crystal, symmetry, theory, result
SrCa2PbCl8, "P2/m, monoclinic", r2SCAN+rVV10, electron density-of-states effective mass 2.8 mₑ; N_c at 300 K 1.2e+20 cm^-3; ΔE to next CB 0.12 eV; effective mass of a hole (m*_h) 1.4 mₑ; effective hole mass for density of states calculations 1.7 mₑ; effective density of states in the valence band at 300 K 5.3e+19 cm^-3
Cd3V2O8, "Cmce, orthorhombic", r2SCAN, electron density-of-states effective mass 4.2 mₑ; N_c at 300 K 2.2e+20 cm^-3; ΔE to next CB 0.04 eV; effective mass of a hole (m*_h) 1.9 mₑ; effective hole mass for density of states calculations 1.9 mₑ; effective density of states in the valence band at 300 K 6.7e+19 cm^-3
cubic CsSnBr3, -, r2SCAN+rVV10, electron density-of-states effective mass 0.76 mₑ; N_c at 300 K 1.7e+19 cm^-3; ΔE to next CB 0.00 eV; effective mass of a hole (m*_h) 0.054 mₑ; effective hole mass for density of states calculations 0.048 mₑ; effective density of states in the valence band at 300 K 2.6e+17 cm^-3
Na2Ag2NpTe4, "C2/m, monoclinic", r2SCAN+rVV10, electron density-of-states effective mass 5.1 mₑ; N_c at 300 K 2.9e+20 cm^-3; energy separation to the next conduction band of the same spin 0.00 eV; effective mass of a hole (m*_h) 0.69 mₑ; effective hole mass for density of states calculations 1.4 mₑ; effective density of states in the valence band at 300 K 4.1e+19 cm^-3
Hf2ON2, "P1, triclinic", r2SCAN, electron density-of-states effective mass 0.72 mₑ; N_c at 300 K 1.5e+19 cm^-3; ΔE to next CB 0.59 eV; effective mass of a hole (m*_h) 2.3 mₑ; effective hole mass for density of states calculations 4.3 mₑ; effective density of states in the valence band at 300 K 2.2e+20 cm^-3
C4H10Cl2GaN, "P2_1/c, monoclinic", r2SCAN+rVV10, electron density-of-states effective mass 0.76 mₑ; N_c at 300 K 1.6e+19 cm^-3; ΔE to next CB 0.22 eV; effective mass of a hole (m*_h) 5.9 mₑ; effective hole mass for density of states calculations 7.2 mₑ; effective density of states in the valence band at 300 K 4.9e+20 cm^-3
EuEr2S4, "Pnma, orthorhombic", r2SCAN, electron density-of-states effective mass 0.74 mₑ; N_c at 300 K 1.6e+19 cm^-3; energy separation to the next conduction band of the same spin 0.26 eV; effective hole mass for density of states calculations 40 mₑ; effective density of states in the valence band at 300 K 6.3e+21 cm^-3; spacing between the uppermost valence band and the next one of like spin 0.00 eV
Tl2CdGeTe4, I-42m, r2SCAN+rVV10, electron density-of-states effective mass 0.61 mₑ; N_c at 300 K 1.2e+19 cm^-3; ΔE to next CB 0.86 eV; effective mass of a hole (m*_h) 0.45 mₑ; effective hole mass for density of states calculations 0.58 mₑ; effective density of states in the valence band at 300 K 1.1e+19 cm^-3
CaHgCl2, "R-3m, rhombohedral", r2SCAN+rVV10, electron density-of-states effective mass 1.5 mₑ; N_c at 300 K 4.7e+19 cm^-3; ΔE to next CB 0.23 eV; effective mass of a hole (m*_h) 1.4 mₑ; effective hole mass for density of states calculations 4.4 mₑ; effective density of states in the valence band at 300 K 2.3e+20 cm^-3
HgSnGeO5, "C2/c, monoclinic", r2SCAN, electron density-of-states effective mass 0.29 mₑ; N_c at 300 K 3.9e+18 cm^-3; ΔE to next CB 2.78 eV; effective mass of a hole (m*_h) 5.5 mₑ; effective hole mass for density of states calculations 12 mₑ; effective density of states in the valence band at 300 K 1e+21 cm^-3
Ba4CaU3O12, C2/m, r2SCAN+U, electron density-of-states effective mass 4.7 mₑ; N_c at 300 K 2.6e+20 cm^-3; energy separation to the next conduction band of the same spin 0.00 eV; energy separation to the opposite-spin conduction band minimum 0.36 eV; effective mass of a hole (m*_h) 30 mₑ; effective hole mass for density of states calculations 9.1 mₑ
C8H6EuNO8, "P-1, triclinic", r2SCAN+rVV10, electron density-of-states effective mass 7.2 mₑ; N_c at 300 K 4.9e+20 cm^-3; energy separation to the next conduction band of the same spin 0.00 eV; energy separation to the opposite-spin conduction band minimum 2.67 eV; effective mass of a hole (m*_h) 6.9 mₑ; effective hole mass for density of states calculations 5.9 mₑ
Ba2YInTe5, Cmc21, r2SCAN+rVV10, electron density-of-states effective mass 0.32 mₑ; N_c at 300 K 4.4e+18 cm^-3; ΔE to next CB 0.37 eV; effective mass of a hole (m*_h) 0.86 mₑ; effective hole mass for density of states calculations 1.0 mₑ; effective density of states in the valence band at 300 K 2.6e+19 cm^-3
NaSrAsO4, Pnma, r2SCAN, electron density-of-states effective mass 0.48 mₑ; N_c at 300 K 8.4e+18 cm^-3; ΔE to next CB 1.00 eV; effective mass of a hole (m*_h) 7.2 mₑ; effective hole mass for density of states calculations 11 mₑ; effective density of states in the valence band at 300 K 8.9e+20 cm^-3
MnAsO4, "Cmmm, orthorhombic", r2SCAN+U, electron density-of-states effective mass 21 mₑ; N_c at 300 K 2.4e+21 cm^-3; energy separation to the next conduction band of the same spin 0.01 eV; effective mass of a hole (m*_h) 3.1 mₑ; effective hole mass for density of states calculations 9.3 mₑ; effective density of states in the valence band at 300 K 7.1e+20 cm^-3
Na3TiF7, "Cm, monoclinic", r2SCAN, electron density-of-states effective mass 28 mₑ; N_c at 300 K 3.7e+21 cm^-3; ΔE to next CB 0.00 eV; effective mass of a hole (m*_h) 8.2 mₑ; effective hole mass for density of states calculations 6.7 mₑ; effective density of states in the valence band at 300 K 4.3e+20 cm^-3
Mn2SnF8, "C2/m, monoclinic", r2SCAN+U, electron density-of-states effective mass 0.58 mₑ; N_c at 300 K 1.1e+19 cm^-3; energy separation to the next conduction band of the same spin 1.59 eV; effective mass of a hole (m*_h) 7.3 mₑ; effective hole mass for density of states calculations 8.5 mₑ; effective density of states in the valence band at 300 K 6.2e+20 cm^-3
C12H14N2O8S2, P21/c, r2SCAN+rVV10, electron density-of-states effective mass 9.5 mₑ; N_c at 300 K 7.4e+20 cm^-3; ΔE to next CB 0.00 eV; effective mass of a hole (m*_h) 45 mₑ; effective hole mass for density of states calculations 18 mₑ; effective density of states in the valence band at 300 K 2e+21 cm^-3
Na2Sr3PuO6, "C2/m, monoclinic", r2SCAN, electron density-of-states effective mass 10 mₑ; N_c at 300 K 8.5e+20 cm^-3; energy separation to the next conduction band of the same spin 0.48 eV; effective mass of a hole (m*_h) 15 mₑ; effective hole mass for density of states calculations 9.2 mₑ; effective density of states in the valence band at 300 K 7e+20 cm^-3
Mn3Cr3Ti2O16, P1, r2SCAN+U, electron density-of-states effective mass 4.6 mₑ; N_c at 300 K 2.5e+20 cm^-3; energy separation to the next conduction band of the same spin 0.11 eV; energy separation to the opposite-spin conduction band minimum 1.55 eV; effective mass of a hole (m*_h) 6.9 mₑ; effective hole mass for density of states calculations 6.5 mₑ
SrLaAgTeSe2, Cmcm, r2SCAN+rVV10, electron density-of-states effective mass 1.4 mₑ; N_c at 300 K 4e+19 cm^-3; ΔE to next CB 0.12 eV; effective mass of a hole (m*_h) 0.68 mₑ; effective hole mass for density of states calculations 1.6 mₑ; effective density of states in the valence band at 300 K 5.1e+19 cm^-3
C6H22CuN4O8, "P-1, triclinic", r2SCAN+rVV10, electron density-of-states effective mass 15 mₑ; N_c at 300 K 1.4e+21 cm^-3; energy separation to the next conduction band of the same spin 2.34 eV; energy separation to the opposite-spin conduction band minimum 2.37 eV; effective mass of a hole (m*_h) 44 mₑ; effective hole mass for density of states calculations 12 mₑ
Ac2H4Te, "R-3m, rhombohedral", r2SCAN, electron density-of-states effective mass 3.7 mₑ; N_c at 300 K 1.8e+20 cm^-3; ΔE to next CB 1.03 eV; effective mass of a hole (m*_h) 1.1 mₑ; effective hole mass for density of states calculations 2.7 mₑ; effective density of states in the valence band at 300 K 1.1e+20 cm^-3
Sr2YFe3O8, "P4/mmm, tetragonal", r2SCAN+U, electron density-of-states effective mass 3.2 mₑ; N_c at 300 K 1.5e+20 cm^-3; energy separation to the next conduction band of the same spin 0.22 eV; effective mass of a hole (m*_h) 0.68 mₑ; effective hole mass for density of states calculations 2.2 mₑ; effective density of states in the valence band at 300 K 8.2e+19 cm^-3